DFT results

intermediate 1 in the scission of the W-O bond of WO3 (cluster model WO2(OH)-OWO2OH) by HBr in an aqueous medium, 3 further explicit waters, etchant at 1 mol/L, its parts already together, a path on which the metal first binds the new group; at this point: with the bond whole and a new group other than water on the metal / B3LYP-D4/C-PCM / W-O bond distance (bond to the leaving group): 1.889 angstrom / W–Br bond distance (new bond): 2.599 angstrom / bond angle between the newly attached and departing groups: 154 deg